Computed values

formula  space group  theory  elastic shear modulus [GPa]  Young's modulus of elasticity [GPa]
pyroxene CaCoGe2O6  -  r2SCAN+U  51  133
Cd4MgO5  I-4, No. 82  DFT (r2SCAN)  21  60
AuGe2Ni  P-3m1, No. 164  DFT (r2SCAN)  40  109
Nb3GaN  Cmcm  DFT (r2SCAN)  101  263
GdI6K3  P2_1/c, No. 14  r2SCAN+rVV10  5  13
FK2S2V  P-3m1, No. 164  DFT (r2SCAN)  29  74
FKNb4O5  P4/mmm, No. 123  DFT (r2SCAN)  96  241
Ba2Cr2CuF14  C2/c, No. 15  r2SCAN+U  13  36